First-principles data

formula, symmetry, functional, ωp [eV], root-mean-square Fermi velocity [×10⁵ m/s], product of electrical resistivity ρ and carrier mean free path λ [×10⁻¹⁶ Ω m²], lowest plasma frequency ωp [eV], largest principal value of ωp [eV], resistivity–mean free path product along the best axis [×10⁻¹⁶ Ω m²]
ThP2, Pnma, r2SCAN, 1.04, 3.11, 157, 0.72, 1.23, 112